Computed values

| formula | space group | system | theory | average phonon linewidth-to-frequency ratio at room temperature from the r2SCAN Boltzmann transport equation with the mass of one element modified [%] | off-diagonal share of the phonon thermal conductivity at room temperature from r2SCAN Boltzmann transport with one atomic species assigned a different mass [%] | four-phonon scattering fraction for heat-carrying modes at room temperature from the Boltzmann transport equation with r2SCAN and an altered atomic mass for one element [%] | phonon MFP at 50% κ_L accumulation at room temperature from the r2SCAN BTE with the atomic mass of one element modified [nm] |
|---|---|---|---|---|---|---|---|
| Ag2Al4Ga3S12Tl | P21, no. 4 | temperature: 300, mass of: Tl, mass: 100.0 | Boltzmann equation in r²SCAN, with Tl's mass set to 100 | 3.00 | 34.00 | 18.0 | 22.3 |